Formula & Space group & Method & Remark & Highest-frequency Γ mode without LO–TO splitting [cm⁻¹] \\
\hline
Li4 Sc3 Te8 Y1 & No. 12 & PBEsol & without LO-TO splitting & 321 \\
Hf2TiNi4Ge4 & Immm & PBEsol & without LO-TO splitting & 309 \\